Calculated properties

alpha-quartz silicon dioxide, Si monovacancy, defect charge of 0 | r²SCAN | O Bader charge (one atom, 1.2 Å from the defect center) -1.59 e | O Bader charge (one atom, 1.7 Å from the defect center) -0.04 e | O Bader charge (one atom, 1.8 Å from the defect center) -0.78 e | O Bader charge (one atom, 1.9 Å from the defect center) -0.81 e | average partial charge from Bader analysis of 2 silicon atoms 2.4 Å away from the defect center 3.22 e | O Bader charge (one atom, 3.1 Å from the defect center) -1.61 e